DFT results

* Li2LaInO4 in I-42m: GAM Debye temperature ΘD from the average sound velocity 336.8 K
* BaMnGe in No. 129, pressure: 3 GPa: PBEsol+DMFT largest local d moment surviving at long times in the paramagnet 2.721 μ_B, maximum short-time (τ = 0) d-shell moment 3.092 μ_B
* NaLi5Cl3Br3 in No. 1: BEEF-vdW (remark: doubtful) orientationally averaged effective hole mass (harmonic average) 1.922 m_e
* ZrAgCu in No. 107: BEEF-vdW (remark: without LO-TO splitting) maximum zone-center phonon frequency (no LO-TO splitting) 198 cm^-1
* ZrNi2Ag3 in No. 191, in the unit cell of ZrNi2Zn3: r2SCAN meta-GGA lowest optical phonon frequency at Γ (imaginary shown as negative) -116.7 cm^-1
* ordered W0.5Mo0.5SiC2 in No. 156: DFT-LDA ΔEf 0.19 eV/atom
* MnTeF in P3m1: rVV10 (remark: not the ground state) elastic modulus C12 51.72 GPa, elastic modulus C13 20.16 GPa, elastic modulus C33 32.43 GPa, elastic modulus C44 3.74 GPa, highest spin magnetic moment among all atomic sites 3.890 μ_B, Poisson's ratio (Voigt–Reuss–Hill average) 0.401
* GeSi5 in No. 119, pressure: 1 GPa: vdW-DF3-opt2 calculated band gap 0.52 eV